PBEsol predicts that Au$_{2}$In$_{3}$CuNi$_{6}$ in Pmm2 has a mean distance from Au to its 6 nearest neighbours of 2.521 Å.